Within DFT (r2SCAN), zinc replacing silicon in zinc-blende SiGe (an ordered alloy, in its lowest form at each charge) (remark: not checked against measurements) is found to have a V_rel (q = -2, EF = VBM) of 2.7 Å^3, a relaxation volume in charge state -2 with the Fermi level at the conduction band minimum of 8.3 Å^3, a dΔE_f/dε for (001) in-plane biaxial strain (positive in tension), q = -2, εF = 0 at the VBM of -18 meV/% and a slope of defect formation energy vs. tensile strain, uniaxial stress along [110], charge -2, Fermi level at the valence band edge of -9 meV/%.
Within DD-r²SCAN, the boron-fluorine pair (B_Si–F_i) in Si (in its lowest form at each charge) is found to have an Ω_rel at q = 0 of -5.0 Å^3, a (dE_f/dε_∥)_min over orientations, (001) biaxial strain, tension positive, q = 0 of 29 meV/%, a biaxial strain coefficient of the defect formation energy ((001) plane, tensile positive), highest value over all orientations, charge state 0 of 45 meV/%, a rate of change of the formation energy with uniaxial-stress tensile strain along [110], q = 0, lowest value over orientations of -33 meV/% and a highest slope of formation energy vs. tensile strain among defect orientations, uniaxial stress along [110], charge 0 of 68 meV/%.